ordered Hf0.5Zr0.5O2 (space group P-1), Co_Hf, an ordered alloy
functional: DD-RSH-CAM
remark: less sure for a partly filled d or f shell; this method missed its lab check
transition level above valence band (+2/0): 1.48 eV
transition level below conduction band (+2/0): 5.04 eV
transition level above valence band (0/-1): 1.79 eV
transition level below conduction band (0/-1): 4.74 eV
transition level above valence band (-1/-2): 2.72 eV
transition level below conduction band (-1/-2): 3.80 eV

cubic scandium(III) oxide, Ce_Sc, on the 8a site with 6 O neighbours at a mean 2.12 Å
functional: r2SCAN with HSE06 band edges
remark: less sure for a partly filled d or f shell; the host's gap may be too narrow; not checked against measurements
transition level above valence band (+1/0): 3.53 eV
transition level below conduction band (+1/0): 2.16 eV